Calculated properties

At the HSE06-D3(BJ)//r2SCAN+rVV10 with a CCSD(T) cluster correction level, the etch step (*O)2SiF2 + SF4(g) → (*O)SiF3 + *OSF3 (SF4 breaking the Si-O back bond) on α-quartz SiO2(0001) surface with 9.7 geminal OH groups per nm² (cell area 1.44 nm²) (remark: r2SCAN+rVV10 missed its lab check on barriers) shows an E(TS) − E(adsorbed reactants) of 2.44 eV, a barrier height relative to the separated reactants of 1.95 eV and a reverse activation energy of 0.38 eV.

According to r2SCAN+rVV10, the etch step Cl(g) → Cl (on the site's own Si), with the surface's Si-Si and Si-Si (the named bond) parted (the first reaction of Cl• near the Si-Si back bond of (*Si)2SiCl2; once the site has reacted with 1 Cl2) on Si(111), with one Cl on each top Si atom (1.15 nm² cell) (remark: this method missed its lab check on barriers; an adsorbed atom starts beneath the surface; another bond may react more easily; includes the strain of a crowded layer; semilocal DFT tends to lower or remove radicals' barriers) has a forward activation barrier starting from the adsorbed reactant of 0.28 eV.